low-density amorphous InGaZnO4 (5.53 g/cm³), O atom (bonded to 1 In and 2 Ga; to 2 In and 1 Ga without the defect; 2.68 Å from the defect) at interstitial H (charge -1; as H on metal; nearest metals Ga at 1.6 Å, Zn at 1.7 Å, Ga at 3.1 Å, Ga at 3.1 Å and Ga at 3.1 Å); DFT-r2SCAN (remark: such values missed their lab check; a learned potential made the glass; usually not the lowest form at this charge); NQCC C_Q for ¹⁷O 4.26 MHz; quadrupole asymmetry parameter η 0.29
In-Ga-Zn oxide (amorphous, 2:2:1 metal atomic ratio), O atom (bonded to 2 In and 1 Ga; to 3 In and 1 Ga without the defect; 3.66 Å from the defect) at interstitial H (charge +1; as a hydroxyl; nearest metals In at 2.3 Å, Ga at 2.6 Å, In at 2.6 Å, In at 2.7 Å and Ga at 2.9 Å); HSE06 on r2SCAN geometries (remark: such values missed their lab check; a learned potential made the glass); NQCC C_Q for ¹⁷O 3.94 MHz
amorphous In-Ga-Zn oxide (In:Ga:Zn = 1:1:2), O atom (bonded to 1 In and 3 Zn at 1.94 to 2.21 Å), defect-free, quenched sample 4; HSE06 on r2SCAN geometries (remark: such values missed their lab check; a learned potential made the glass); NQCC C_Q for ¹⁷O 1.55 MHz
amorphous In-Ga-Zn oxide (In:Ga:Zn = 4:1:1), O atom (bonded to 3 In and 1 Zn; 3.00 Å from the defect) at interstitial H (charge -1; as a hydroxyl; nearest metals Ga at 2.3 Å, In at 2.4 Å, In at 2.6 Å, Zn at 2.7 Å and In at 2.7 Å); LAK on r2SCAN geometries (remark: such values missed their lab check; a learned potential made the glass; metals trap two of the electrons, and in HSE06 such forms are almost never as stable as charge +1); NQCC C_Q for ¹⁷O 2.39 MHz
amorphous ternary oxide containing gallium and zinc in a mole ratio of 1 to 2, O atom (bonded to 1 Ga and 3 Zn; 3.15 Å from the defect) at interstitial H (charge -1; as H on metal; nearest metals Zn at 1.7 Å, Zn at 1.7 Å, Zn at 2.8 Å, Ga at 2.8 Å and Zn at 3.1 Å); HSE06 on r2SCAN geometries (remark: such values missed their lab check; a learned potential made the glass; usually not the lowest form at this charge; the sign means little, as η is near 1); NQCC C_Q for ¹⁷O -2.92 MHz
In-Ga-Zn oxide (amorphous, 3:1:1 metal atomic ratio), O atom (bonded to 2 In and 1 Ga; to 3 In and 1 Ga without the defect; 2.54 Å from the defect) at interstitial H (charge +1; as a hydroxyl; nearest metals Zn at 2.5 Å, In at 2.7 Å, Zn at 2.7 Å, In at 2.8 Å and Zn at 2.8 Å); LAK on r2SCAN geometries (remark: such values missed their lab check; a learned potential made the glass); NQCC C_Q for ¹⁷O 3.89 MHz